When cubic Re2NaO6 in Fm-3m, no. 225 is calculated with r2SCAN, the enthalpy of formation is -1.84 eV per atom.